SrTe3O8 (C2/c) by Boltzmann equation in r2SCAN => share of the lattice thermal conductivity that is tunnelling between modes at 300 K by the Boltzmann equation in r2SCAN 6.75 %, ratio of the best direction's lattice thermal conductivity to the worst's at 300 K by the Boltzmann equation in r2SCAN 2.08, lattice thermal conductivity in its worst direction at 300 K by the Boltzmann equation in r2SCAN 3.13 W/(m K), mean width of the phonons, as a share of their frequency, at 300 K by the Boltzmann equation in r2SCAN 1.52 %, mean lattice thermal conductivity in r2SCAN at 300 K 4.44 W/(m K)
Na$_{2}$HgGeTe$_{4}$ (No. 82) by r2SCAN meta-GGA => volume 36 Å³/atom
pyrite-type germanium dioxide by HSE06, with r2SCAN's spin-orbit correction => computed band gap in the photodiode 3.05 eV
Mg2ZnS3 (Cc), (13-3) surface by r2SCAN meta-GGA => surface energy 0.6 J/m2
CuNbO3F (P-1) by Boltzmann equation in the hybrid HSE06 => share of the lattice thermal conductivity that is tunnelling between modes in HSE06 at 300 K 5.63 %, mean width of the phonons, as a share of their frequency, in HSE06 at 300 K 2.0 %
BiCo$_{2}$O$_{6}$ (No. 162) by HSE06 hybrid DFT => volume 10 Å³/atom
LiSn(210) surface (No. 227) by r2SCAN+rVV10 (remark: perhaps lowered by a distortion) => surface energy 0.2 J/m2
tetragonal HoFe2Si2 (I4/mmm, tetragonal) by r2SCAN meta-GGA => lowest plasma frequency of any direction 3.45 eV, highest plasma frequency of any direction 4.87 eV, plasma frequency along a 3.45 eV, plasma frequency along b 3.45 eV, plasma frequency along c 4.87 eV, root-mean-square Fermi velocity 5.86 10⁵ m/s